Simulation summary

Task: estimate the r²SCAN result for LaSc2S4Cl [P4/mmm].
Answer: direction-averaged hole mass mh (harmonic mean) 0.625 m₀, G_VRH 17.55 GPa, Young's modulus E in the Hill approximation 47.91 GPa, elastic modulus C11 96.37 GPa and elastic modulus C12 62.90 GPa

Task: estimate the PW91 result for TaPb2YO6 [No. 38] (+3% [010] uniaxial strain).
Answer: direction-averaged hole mass mh (harmonic mean) 0.753 m₀, ΔE vs. the undeformed cell 4.833 meV per atom and longitudinal stress in uniaxial tension (+) or compression (−) 3.189 GPa

Q: What does r²SCAN give for ZrO2 [C2/m] (remark: doubtful)?
A: The direction-averaged hole mass mh (harmonic mean) is 3.667 m₀.

Task: estimate the DFT-LDA result for Cu2MgSiSe4 [No. 31] (-1.5% [100] uniaxial strain).
Answer: direction-averaged hole mass mh (harmonic mean) 0.335 m₀

Q: What does GGA-PBE give for ordered Na0.25Li0.75H [No. 47] (+0.75% biaxial strain parallel to (100))?
A: The direction-averaged hole mass mh (harmonic mean) is 0.673 m₀, the ΔE vs. the undeformed cell is 0.154 meV per atom and the mean in-plane normal stress in the tension-positive convention is 0.637 GPa.

Q: What does MS2 give for AlGaP2 [P3m1]?
A: The direction-averaged hole mass mh (harmonic mean) is 0.349 m₀.

Q: What does RPBE give for K2PdBr4 [P4/mmm] (remark: doubtful)?
A: The direction-averaged hole mass mh (harmonic mean) is 5.342 m₀.

Q: What does GGA-PBEsol give for CrSeO4 [C2/c] (remark: doubtful)?
A: The direction-averaged hole mass mh (harmonic mean) is 3.171 m₀.

Task: estimate the r²SCAN+D3(BJ)-ATM result for ordered Mg0.5Zn0.5O [No. 164] (-2.4% [11-20] uniaxial strain).
Answer: direction-averaged hole mass mh (harmonic mean) 1.252 m₀, ΔE vs. the undeformed cell 4.921 meV per atom and longitudinal stress in uniaxial tension (+) or compression (−) -7.085 GPa

Q: What does GGA-PBE give for MoW2S5Se [No. 8]?
A: The direction-averaged hole mass mh (harmonic mean) is 0.669 m₀.

Task: estimate the GGA-PBEsol result for ordered Cd0.25Mg0.75S0.625Se0.375 [No. 156] (+1.5% biaxial strain parallel to (0001)).
Answer: direction-averaged hole mass mh (harmonic mean) 0.439 m₀, ΔE vs. the undeformed cell 2.904 meV per atom and mean in-plane normal stress in the tension-positive convention 1.327 GPa

Q: What does GGA-PBEsol give for Sc2GaAlN4 [Imm2]?
A: The direction-averaged hole mass mh (harmonic mean) is 0.329 m₀ and the relative energy vs. P4/mmm ordering is -26.46 meV per atom.